[HISS] O vacancy with added H near the interface of orthorhombic Hf0.5Zr0.5O2(100) on amorphous SiO2, at a depth of 0.7 Å in orthorhombic Hf0.5Zr0.5O2, measured from interface 1 (remark: one site in one model; a metastable level in HSE06; the passivant doesn't stay bonded at the defect; includes a wider rearrangement of the stack; its depth differs with its charge; the same calculation in HSE06 missed its lab check): E_t − E_V (+3/+2, o-Hf0.5Zr0.5O2) = 5.71 eV